YLiH₄ (space group #13) by hybrid DFT (HSE06) -> calculated min. direct gap 3.23 eV, calculated E_g (with SOC) 2.53 eV
HgBaKS₂F (space group #59) by hybrid DFT (HSE06) -> calculated min. direct gap 2.19 eV
Al₁₇Lu₄Gd₈Si₃O₄₅N₃ (space group #1) by hybrid DFT (HSE06) -> calculated min. direct gap 4.48 eV, calculated E_g (with SOC) 4.43 eV
InTlCl₂ (space group #99) by hybrid DFT (HSE06) -> calculated min. direct gap 1.83 eV
Ga₂Ba₂Se₅ (space group #61) by hybrid DFT (HSE06) -> calculated min. direct gap 2.71 eV, calculated E_g (with SOC) 2.64 eV
La₂C₃N₆ (space group #12) by hybrid DFT (HSE06) -> calculated min. direct gap 3.84 eV, calculated E_g (with SOC) 3.81 eV
strontium metaborate (space group #60) by hybrid DFT (HSE06) -> calculated min. direct gap 6.84 eV, density 3.30 g/cc, energy above the convex hull of competing phases 7 meV/atom
wurtzite aluminum antimonide by hybrid DFT (HSE06) -> calculated min. direct gap 1.62 eV, calculated E_g (with SOC) 1.38 eV [experiment: AlSb (F-43m): smallest direct gap 2.15 eV; AlSb (zincblende, F-43m): band gap 1.6 eV (0 K)]
strontium metavanadate (space group #60) by hybrid DFT (HSE06) -> calculated min. direct gap 3.53 eV, calculated E_g (with SOC) 3.42 eV
In₂Sc₃KSe₆ (space group #63) by hybrid DFT (HSE06) -> calculated min. direct gap 1.31 eV, calculated E_g (with SOC) 1.13 eV
IrSrBa₂O₆ (space group #12) by hybrid DFT (HSE06) -> calculated min. direct gap 1.97 eV
Cd₂MgSe₃ (space group #36) by hybrid DFT (HSE06) -> calculated min. direct gap 2.29 eV, calculated E_g (with SOC) 2.15 eV